Calculated properties

With a mean-field microkinetic model on rev-vdW-DF2 (worse than guessing on published processes), we obtain for PtSi deposition on the Si-terminated (011) face of PtSi (indexed with b < a < c) by thermal ALD with successive exposures to Pt(CH3)2(CO)2, Si2Cl6 and H2 (doses: 10 Pa for 2 s then 100 Pa for 10 s then 100 Pa for 10 s, with 5 s purges) (remark: this model missed its lab check; growth from the precursor alone may be false; the model has no sink for the precursor's carbon, so any that stays limits growth; saturation is unsure, as dense layers rebuild the surface; no growth of PtSi, with solid C favoured; that may be false, as this functional puts deposition too far uphill; not yet steady) a net Pt growth per cycle (200 °C) of 0.012 atoms/nm² and a net Si growth per cycle (200 °C) of 0.00 atoms/nm².